{"formula": "AuAg", "case": "(11-20) film, about 7 Å thick, with Pt for the outermost Ag", "xc": "DFT (PBEsol)", "average nearest-neighbor distance [Å]": 2.681, "geometric thickness (center to center of the outermost atoms) [Å]": 5.532, "distance from a substituted site to the nearest host atom in the film [Å]": 2.642}